* amorphous Al$_{3}$NO$_{3}$, nitrogen on the oxygen site, average over sites: DFT-HSE06 (remark: this method failed its lab check in oxides; a learned potential made the glass) acceptor ionization energy (0/-1) 1.56 eV, transition level ε(0/-1) measured down from the CBM 3.01 eV